{"compound": "monoclinic NiTi (001) surface", "system": "13.9 Å film", "method": "rMS-RPBEl", "remark": "doubtful: it includes the strain energy of another functional's geometry", "surface energy σ [J/m²]": 1.81}